Calculated properties

Er2Mn3Rh4B6 in R-3m; DFT-r2SCAN; bulk modulus B 162 GPa
chalcopyrite-type ZGP, light: 520, lifetime: 1, gap: HSE06, bands: semilocal; HSE06, with r2SCAN's spin-orbit correction; computed energy gap of the cell's light-absorbing material 1.86 eV [observed: band gap = 2.2 eV]
MoAgSi2 in P2_1; DFT-r2SCAN; volume per atom 15 A^3/atom
FeHfNS2 in P3m1; r2SCAN+rVV10; volume per atom 16 A^3/atom
alpha-lead monoxide in P4/nmm; diffusion Monte Carlo on cohesion (with LDA's fixed nodes); DMC cohesive energy 4.19 eV/atom [observed: cohesive energy = 3.4214 eV per atom (red, 0 K)]
Ti2Zn3Si in C2/c; DFT-r2SCAN; ρ_calc 6.10 g/cm³; energy above the convex hull of competing phases 59 meV/atom; cohesive energy 3.45 eV/atom; N(E_F) 0.38 per eV per atom
ZrIr4S8 in P-3m1; r2SCAN+rVV10; ρ_calc 7.71 g/cm³; cohesive energy 5.37 eV/atom
WC-type molybdenum mononitride in P-6m2, (0001)-oriented surface; DFT-r2SCAN; surface energy σ 1.6 J/m2
CsSrFe3O6 in P2_1; r2SCAN+U; energy gain of the lowest magnetic state found (collinear or noncollinear) over the trial's own order 0.0 meV per magnetic atom; energy lowering due to spin noncollinearity with the structure frozen 0.0 meV per magnetic atom; E(lowest collinear) − E(noncollinear) 0.0 meV per magnetic atom; noncoplanar energy gain ΔE vs. the lowest collinear or coplanar spin arrangement 0.0 meV per magnetic atom; energy gain of the most stable spin configuration, collinear or otherwise, over ferromagnetic alignment 311 meV per magnetic atom; magnetization allowing for noncollinear spins 0.00 T
In3MoO6 in Ia-3; DFT-r2SCAN; net spin moment 0.0 μ_B/atom
YTa3N6 in P212121; DFT-r2SCAN; volume per atom 12 A^3/atom
Ag2Nb2S5 in P-3m1; r2SCAN+rVV10; volume per atom 19 A^3/atom
BaCo2O3 in Fdd2; r2SCANh; computed band gap 2.9 eV
NdHfAl2 in P-3m1; DFT-r2SCAN (remark: 4f moments left out); net spin moment 0.0 μ_B/atom
CaMnO(SeO3) in P2_12_12_1; r2SCAN+U; ρ_calc 3.75 g/cm³; energy above the convex hull of competing phases 119 meV/atom
LiVO2 in C2/m; r2SCAN+U (remark: the magnetic order is undecided); net spin moment 0.0 μ_B/atom